DFT results

## NiSi(111) slab, Ni/Si-terminated, with adsorbed atomic Cl
rev-vdW-DF2 results
remark: this method missed its lab check
adsorption energy ΔE_ads (exothermic negative): -3.84 eV
formation energy ΔEf with respect to gaseous HCl and H2: -1.56 eV

## amorphous SiO2 with 4.1 OH per nm², tetrakis(dimethylamido)hafnium adsorbed on a full inhibitor layer of trimethoxy(phenyl)silane (bound by SiPh(OMe)3 + H* → SiC8H11O2* + CH4O; 2.1 per nm²), 1.45 nm² cell, gas at 10 Pa
transition-state theory on rev-vdW-DF2//r2SCAN+rVV10 results
remark: not checked against measurements; one patch of a glass that a learned potential made; the slab has a lower form; with estimated vibrations
log10(equilibrium coverage) of the molecularly adsorbed species at 250 °C, as a fraction of sites and with reactions neglected: -8.5

## unimolecular decomposition NiCl2(C2H4)⁻ → Cl + NiCl(C2H4)⁻ in vacuum
ωB97M-V//ωB97X-D3(BJ) results
remark: not checked against measurements; unsure, as CCSD(T) disagrees; the double hybrid and the other functionals disagree
ΔE_diss(0 K): 4.16 eV

## the reaction SiCl2N(CH3)2* → SiClN(CH3)2* + Cl* on PtSi(011)
non-spin-polarized r2SCAN+rVV10//rev-vdW-DF2 results
remark: the same calculation in rev-vdW-DF2 missed its lab check; these minima needn't be the lowest
ETS − E_min, with min the local minimum just before the transition state: 0.549 eV
barrier of the reverse reaction from the nearest minimum on the product side of the transition state: 0.847 eV

## Ge (P63/mmc), Pb on Ge's site at the I3 (T2) stacking fault on (0001), charge 0, relative to its site in the bulk
HSE06 on r2SCAN geometries (VASP) results
remark: not checked against measurements
site energy ΔE in a hexagonal (ABA) stacking environment, 1.2 Å from the central plane of the planar defect: 0.001 eV
segregation energy in a cubic-stacked layer 2.1 Å from the fault centre: 0.039 eV

## monoclinic hafnium oxide (P21/c), As_Hf, in the q = +1 charge state
r2SCAN results
remark: such values missed their lab check
initial-state chemical shift of the oxygen 1s binding energy for one atom 3.5 Å from the centre of the defect, referenced to the perfect lattice: 0.14 eV
initial-state chemical shift of the oxygen 1s binding energy for one atom 3.7 Å from the centre of the defect, referenced to the perfect lattice: 0.22 eV

## aqueous conversion of [Ti(C2H5NO2)(OH)3(H2O)2]⁺ (distorted octahedral, singlet, ligand bound by 1 carboxyl O, protonated at amine N) to [TiO(C2H5NO2)(OH)(H2O)2]⁺ (square pyramidal, singlet, ligand bound by 1 carboxyl O, protonated at amine N), balanced by liquid water; ligand, in any protonation state: glycinate
LC-ωPBE-D3(BJ)/SMD//B3LYP-D4 with no outer waters results
remark: not checked against measurements
standard Gibbs free energy change at 25 °C: -1.1 kJ/mol

## a-HfO2/a-In3GaZn2O8 interface with a nearby oxygen vacancy, 0.5 Å into the amorphous In3GaZn2O8 from interface 1, total charge +2, reaction: H in the O vacancy + H on a nearby anion → the vacancy + H2
r2SCAN results
remark: one path at one site in one model; not checked against measurements
reverse barrier: 0.12 eV